Calculated properties

MgThO3 [No. 62] was studied in GGA-PBE, where its heat of formation equals -3.3 eV per atom. Ba4S3Cl2 [No. 166] was studied in derived from G0W0 with the Bethe-Salpeter equation (from r²SCAN), where its theoretical absolute deviation of the optical gap from 3.9 eV equals 0.03 eV. palmierite-type Rb2PbMo2O8 was studied in HSE, where its theoretical E_g equals 4.7 eV. Within r²SCAN+U+rVV10 fit to orders, Monte Carlo, Mn2FeCl6 [No. 58] (transition: Néel) is found to have a T_N (fit to magnetic configurations) of 104 K. Within r²SCAN, RaSrTh2O6 [No. 26] is found to have a cell volume per atom of 18 Å3/atom. La2PtAu [Amm2] was studied in r²SCAN, where its density equals 10.51 g/cc, its energy above the convex hull of competing phases equals 11 meV per atom, its cohesive energy per atom equals 5.32 eV per atom and its N(E_F) equals 0.82 per eV per atom. Na3ScO3 [C2/m] was studied in r²SCAN, where its theoretical minimum vertical gap between the valence and conduction bands equals 3.42 eV. C7H12N2Cl2 [No. 63] was studied in HSE06+D3, where its magnetic moment per atom equals 0.0 μB per atom. Sr(BrO3)2 [Cc] was studied in G0W0 with the Bethe-Salpeter equation (from r²SCAN), where its theoretical optical band gap (G0W0-BSE) equals 5.42 eV, its lowest zero-momentum exciton energy E_X (G0W0/BSE) equals 5.42 eV and its theoretical binding energy of the exciton associated with the optical gap equals 2.15 eV. Within r²SCAN+rVV10, CsTaN2Br6 [No. 119] is found to have a magnetic moment per atom of 0.0 μB per atom. K2W3Mo3Se6 [No. 157] was studied in r²SCAN+rVV10, where its heat of formation equals -0.7 eV per atom. Within r²SCAN+D4, GaI3 [No. 12] is found to have a theoretical E_g of 2.5 eV. Cs2AgCl3 [No. 194] was studied in r²SCAN+rVV10, where its magnetic moment per atom equals 0.0 μB per atom. CaNi2Be2 [No. 139] was studied in r²SCAN, where its cell volume per atom equals 14 Å3/atom. Within HSE06+D3, CaBiO2Cl [I4mm] is found to have a cell volume per atom of 18 Å3/atom. CoFeVO4 [Cm] was studied in r²SCAN, where its heat of formation equals -1.9 eV per atom. Within HSE, Ra2ZnWO6 [No. 166] is found to have a theoretical minimum vertical gap between the valence and conduction bands of 4.51 eV. Within r²SCAN, Sc(OH)2Br [No. 12] is found to have a magnetic moment per atom of 0.0 μB per atom. Within r²SCAN, U3Rh4Ge4 [No. 8] (remark: the magnetic order is undecided) is found to have a magnetic moment per atom of 0.6 μB per atom. CaRhF7 [No. 2] was studied in r²SCAN, where its heat of formation equals -2.4 eV per atom. MnF3 [C2/c] was studied in a test of r²SCAN+U's magnetic order (no splitting calculated), where its HSE06-calculated average altermagnetic (AM) splitting of opposite-spin bands equals 0.000 eV. tetragonal AgI [P4/nmm] was studied in r²SCAN+rVV10, where its compression modulus equals 18 GPa. Experiment gives AgI (β, P63mc) a bulk modulus of 24 GPa. YPtCl7 [No. 146] was studied in r²SCAN+rVV10, where its magnetic moment per atom equals 0.0 μB per atom. C2H4O2Se2 [P21] was studied in r²SCAN+D4, where its magnetic moment per atom equals 0.0 μB per atom.